orthorhombic Tl₂BiF₅ [#71] was studied in r²SCAN shifted to the HSE06 gap, where its onset of direct absorption at 1 per μm equals 4.74 eV, its calculated onset above band gap equals 0.06 eV, its onset of direct absorption at 10 per μm equals 4.80 eV, its direct absorption at 589 nm equals 0.00 per μm and its efficiency of an ideal solar cell 0.5 μm thick by direct absorption equals 0.0 %.